compound  space group  case  theory  remark  result
SiH₃Cl(a) → SiH₃(a) + Cl(a) on Si-terminated t-MoSi₂(112) predosed to a coverage of 6.5 Br atoms/nm²  -  1.24 nm² cell  optB88-vdW//rev-vdW-DF2  not checked against measurements; the surface itself rearranges; the layer rearranges into a higher form than its reference, and a lower one may exist; the layer has a lower arrangement that the search missed  energy change of the surface reaction, each species adsorbed on its own 0.13 eV
Sb-substituted 2H-MoTe₂ (P63/mmc, 1% of Te replaced, N_Sb = 2.6×10²⁰ cm⁻³)  -  bulk layered crystal, periodic array of neutral dopants, at the undoped r2SCAN+rVV10 lattice, no spin-orbit coupling  LAK on r2SCAN+rVV10 geometries  not checked against measurements; the sampled k-points may miss some valleys  depth of the Fermi level below the VBM (pristine host, same hole density, compensating jellium) 0.081 eV
hydroxylated monoclinic ZrO₂(1̄11) surface (4.5 bridging OH/nm²)  -  surface O atom (bonded to 3 Zr, and to Si of the adsorbate; 1.0 Å below the adsorbate-free surface's top heavy atom) beside intact adsorbed trisilylamine, coverage 0.75 per nm²  PBEsol ΔSCF on r2SCAN+rVV10 geometries  its lab check passed, but had no case like this  O 1s binding energy (referenced to the vacuum level of the adsorbate-free surface, calibrated to one measured line) 535.11 eV; ΔBE(O 1s) vs. the substrate peak 0.29 eV
ordered Hf₀.₅Zr₀.₅O₂  Pc  (Hᵢ–W(Hf)) defect complex, net spin 1 μB at charge 0 and 2 μB at charge -1, in a metastable form at charge 0  DFT-HSE06  the host also self-traps holes; such energies were too low in their lab check  vertical emission energy for recombination of a valence band hole with the defect in charge state -1 2.84 eV; E_abs for hole photoemission to the valence band from q = 0 (vertical) 5.04 eV
interstitial H in amorphous In-Ga-Sn-Zn oxide (In:Ga:Sn:Zn = 2:1:1:2)  -  mean over 3 sites with 1 In + 1 Ga around the hydroxyl's O  DFT-HSE06  a learned potential made the glass; not checked against measurements  lowest single-hop barrier, charge +1, proton hopping to another O 0.77 eV
GaN  P6₃mc  N primary knock-on atom (PKA), wurtzite structure, bonded to 4 Ga, 192-atom cell at 0 K, kicked along [-0.79 -0.21 1 -0.34], 40° from pointing at a bonded neighbour, on a line that passes 1.2 Å from the Ga atom 1.5 Å ahead, one trajectory after a recoil of 42.8 eV  r2SCAN molecular dynamics  -  recoil atom displacement after 293.73 fs 3.23 Å; recoil atom displacement after 440.4 fs 2.93 Å
the reaction Hf(NH3)I* → Hf(NH2)I* + H* on Hf/N-terminated HfN(100)  -  -  harmonic transition-state theory on r2SCAN+rVV10//rev-vdW-DF2  the same calculation in rev-vdW-DF2 missed its lab check on barriers; the barrier may be too low, as DFT didn't follow the whole path  decadic logarithm of the forward rate coefficient in s⁻¹ at 200 °C 8.8; decadic logarithm of the forward rate coefficient in s⁻¹ at 300 °C 9.4; decadic logarithm of the forward rate coefficient in s⁻¹ at 400 °C 9.8; log10(k_rev/s⁻¹) at 300 °C, per site at unit coverages -7.5
zinc blende GaP  F4̄3m  (Zn(Ga)–Zn(Ga)) defect complex, charge -1, spin 1/2, about C2v symmetry, nucleus: P with 4 Ga at 2.36 to 2.38 Å, 7.7 Å from the atom with the most spin, mean of 2 alike  r2SCAN on HSE06 geometries  probably depends on the cell's size  integrated spin magnetization in the atom's Voronoi volume 0.026 electrons
PtSSe (Se-Pt-S from the top) on ZrS₂ in the AbC CbA stacking  -  sites lettered from the bottom, anions in capitals, strained to a common lattice  optB86b-vdW  not checked against measurements; sensitive to the choice of valence shells  E − E(AbC AcB) 81.14 meV per unit cell; interlayer gap Δz between the interfacial atomic planes 3.490 Å
a-SiO₂ with F at an areal density of 4.1 × 10¹⁴ cm⁻²  -  etch step (*O)2SiF2 + FNO(g) → (*O)SiF3 + *ONO (FNO breaking the Si-O back bond; once the site has reacted with 1 HF), at the Si that starts bonded to F at 1.56, F at 1.57, O at 1.60 and O at 1.60 Å, whose 1.60 Å bond breaks, 1.45 nm² cell  transition-state theory on RPBE//r2SCAN+rVV10  r2SCAN+rVV10 missed its lab check on barriers; a lower path may exist; one patch of a glass that a learned potential made; one site of one small amorphous model; the surface is metastable, as it has a lower form  log10 of the forward rate per vacant site (s⁻¹) from the gas at a reactant partial pressure of 1 Torr and 25 °C -14.0; log10 of the forward rate per vacant site (s⁻¹) from the gas at a reactant partial pressure of 1 Torr and 250 °C -7.7; log10 of the forward rate per vacant site (s⁻¹) from the gas at a reactant partial pressure of 1 Torr and 600 °C -4.1
clean TiO₂ anatase (101)  -  ordered monolayer of the carboxylic acid C8H8O2 (R-COOH → RCOO* + H*, R = benzyl, H* on a surface anion), 2.58 molecules per nm², 1 per cell  rev-vdW-DF2  -  mean number of adsorbate–substrate bonds 2 per molecule; mean bond length between adsorbate O and surface Ti 2.08 Å
HF₂⁻-mediated Zr–O bond scission in the ZrO₂ model cluster Zr(OH)F₂-OZr(OH)₃ in water  -  3 further explicit waters, etchant at 1 mol/L, an alternative to the lowest path found, a path on which the metal first binds the new group  ωB97M-V/C-PCM//B3LYP-D4  this method missed its lab check; the metal has fewer neighbors than in many solids, so may react far more easily than its film; the metal may hold too few waters; ωB97M-V's barriers on metals are below measured ones; forms with a further bridge, which can be much lower, were left out  overall free-energy barrier ΔG‡ (25 °C, largest climb from the reactants or any earlier minimum) 43.1 kJ mol⁻¹
the reaction SiH3SiH2* → SiH3* + SiH2* on Si-terminated Mo3Si(110) precovered with 4.4 Cl per nm²  -  1.35 nm² cell  rev-vdW-DF2  this method missed its lab check on clean surfaces' barriers  reverse barrier referenced to the products adsorbed separately 0.87 eV; TS energy shift, covered minus clean surface, gas-referenced -0.15 eV
substitutional H on an O site in a-In₂O₃ (150-atom supercells)  -  Fermi level at the conduction band minimum, against ½O2 and ½H2  DFT-r2SCAN  a learned potential made the glass; not checked against measurements; some of its traps are shallow in r2SCAN, and may ionise in a larger cell  standard deviation of the site-dependent formation energy for the charge state q = -1 0.88 eV
HF₂⁻-mediated Y–O bond scission in the Y₂O₃ model cluster YF₂(H₂O)-OY(OH)₂(H₂O) in water  -  3 further explicit waters, etchant at 1 mol/L, a path on which the metal first binds the new group  r2SCAN-D4/SMD//B3LYP-D4  this method missed its lab check; the change with temperature is unreliable; another path, with a much lower barrier, may be taken instead; the metal has fewer neighbors than in many solids, so may react far more easily than its film; the metal may hold too few waters; ωB97M-V's barriers on metals are below measured ones; forms with a further bridge, which can be much lower, were left out  log10 of the Eyring rate constant per bond (s⁻¹) at 80 °C and 1 M etchant 8.8
beta-Si3N4  P63/m  Nb on Si's site, charge -1, spin 1, about Cs symmetry, nucleus: Si with 4 N at 1.67 to 1.76 Å, 3.02 Å from the atom with the most spin, mean of 2 alike  DFT-HSE06  -  integrated spin magnetization in the atom's Voronoi volume 0.034 electrons; l = 0 projected spin population in the atom's PAW sphere 0.002 electrons; p-orbital spin population in the atom's PAW sphere 0.004 electrons; d-orbital spin population in the atom's PAW sphere 0.007 electrons
ZrCl₄ adsorbed on (2×2)-reconstructed GaAs(100) ending in As-S pairs  -  coverage 0.78 per nm², intact  RPBE-D3//r2SCAN+rVV10  not checked against measurements  adsorption energy, negative when adsorption is favourable -0.87 eV
Si₀.₅Ge₀.₅(100) dimer row with OH on Si and H on Ge in every dimer, alternating side to side  -  band of the Ge-H stretch of GeH bonded to three Si (one mode per cell) at the reacting site after the step O-H* + SiMe3(NMe2) → O-SiMe3* + HNMe2, 1.2 nm² cell  r2SCAN+rVV10  one random arrangement of the alloy; the product may have lower forms  ν̃_harm 2079 1/cm; anharmonic wavenumber estimated from a Morse potential 1998 1/cm; ν̃_harm with H replaced by ²H 1480 1/cm
reaction of aqueous HF plus H₃O⁺ that breaks the Ge–N bond in a GeF₃-NHGe(OH)₃ cluster representing the oxidized surface of germanium nitride  -  3 further explicit waters, etchant at 1 mol/L, its parts already together, associative path  ωB97M-V/SMD//B3LYP-D4  this method missed its lab check; no saddle was found, so a constrained structure stands in for it  G(TS4) − G(separated reactants) for Ge-N cleavage at 25 °C -14.3 kJ mol⁻¹
Ni3Si  Pm-3m  He trapped at a vacancy of Ni, He next to 8 Ni and 4 Si, including the vacancy's formation, He taken from He gas, removed Ni referred to the pure element  PBEsol on rescaled r2SCAN geometries  not checked against measurements  solution energy E_sol excluding zero-point energy 3.74 eV; energy of solution corrected for zero-point vibrations using r2SCAN frequencies 3.84 eV
W substituting for Al at the coincidence interface of Al-terminated θ-CuAl2(001) with Ti(0001)  -  substituting for Al 3.4 Å from the interface plane, one solute atom per 1.08 nm², matched at 3:15 surface cells, rotated by 15°, Ti strained by 0.1% and -3.6%  DFT-r2SCAN  not checked against measurements; an idealized interface, with no sites tried inside the Ti; the partner has distorted; the host has moments that may be an artifact; the interface was relaxed in a higher electronic state  solute segregation energy, referenced to a substitutional site in bulk CuAl₂ (negative values favour segregation) -0.21 eV
Al  Fm3̄m  substitutional Zr on the Al site at the 1/2⟨110⟩ 60° dislocation, Burgers vector 1/2⟨110⟩, line along ⟨110⟩, glide plane (111), one defect per 8.5 Å of line  RPBE on PBEsol geometries  the same calculation in r2SCAN missed its lab check  segregation energy to the dislocation, sign chosen so that positive means attraction 0.21 eV
rhombohedral LaAlO3  R-3c  interstitial F, in the lowest form on its migration path  DFT-HSE06  rough, as the host's stress is far from linear; depends on the cell's size; a rival form or path lies close; not checked against measurements  relaxation volume at charge +1, Fermi level at the top of the valence band 13.9 Å^3; relaxation volume (charge state +1, electron reservoir at the CBM) 12.5 Å^3
CH₃CHOH adsorbed on Ru(0001) precovered with 1.3 hfac per nm²  -  1.59 nm² cell, hfac: hexafluoroacetylacetonate  r2SCAN+rVV10//rev-vdW-DF2  the same calculation in rev-vdW-DF2 missed its lab check on clean surfaces  formation energy E_f with respect to gaseous CH₄, H₂O and H₂ 1.05 eV